{"compound": "MoF6* decomposition to MoF5* + F* over Mo/N-terminated β-Mo2N(001)", "method": "rev-vdW-DF2", "remark": "the barrier may be too low, as DFT didn't follow the whole path", "Mo-F distance in the transition state (breaking bond) [Å]": 2.68, "magnitude of the transition state's imaginary frequency (rigid slab) [cm-1]": 120, "net Bader charge on the adsorbate in the transition state [e]": -1.60, "zero-point correction to the forward barrier [eV]": -0.01}
{"compound": "the reaction MoF6* → MoF5* + F* on Mo(111)", "method": "rev-vdW-DF2", "remark": "the saddle is mainly another motion than the bond's breaking", "Mo-F distance in the transition state (breaking bond) [Å]": 2.20, "magnitude of the transition state's imaginary frequency (rigid slab) [cm-1]": 41, "net Bader charge on the adsorbate in the transition state [e]": -1.78, "zero-point correction to the forward barrier [eV]": 0.01}